Calculated properties

formula  symmetry  functional  heat of formation [eV/atom]
HPPtSe  Pc, monoclinic  r²SCAN  -0.42
cubic perovskite CaCoH3  -  r²SCAN  -0.52
Br6Na3Y  P21/c, monoclinic  r²SCAN  -1.94
Nb2Ni  I4/mcm  r²SCAN  -0.17
BBe2CuSe4  I-42m, tetragonal  r²SCAN  -0.56
GaIr6Li3Mo2  Immm, orthorhombic  rev-vdW-DF2  -0.27
TlBiHf2(BO3)4  R-3  r²SCAN  -2.66
Al3O6Y  Cmcm, orthorhombic  r²SCAN  -3.40
Mg3O2Sc9  P-3m1, trigonal  r²SCAN  -0.92
CaNb2O12Ti2Zn2  R-3, rhombohedral  HSE06  -2.72
AcO3Tl  P21/m, monoclinic  r²SCAN  -2.19
Li2OSr  P4/nmm, tetragonal  r²SCAN  -1.47